Calculated properties

When the (100) surface of LaCuAlSi2 (I-4m2) (4.1 Å film) is calculated with DFT (PBEsol), the surface energy is 1.32 J/m2. When Ga3Al2P3Sb2(100) (Imm2) (thickness t = 8.1 Å) is calculated with r2SCAN meta-GGA, the EA is 4.09 eV.